Calculated properties

According to BLYP, the (101) surface of RhGa4 (space group P-421c) (7.9 Å film) (remark: doubtful) has a N(E) within ~0.2 eV of EF of 0.268 states/eV per atom.
According to DFT (LDA), the (100) surface of MoCr3Rh4 (space group I4/mmm) (7.5 Å film) (remark: not the ground state; doubtful) has a N(E) within ~0.2 eV of EF of 1.268 states/eV per atom and a maximum atom-resolved spin moment of 2.986 Bohr magnetons.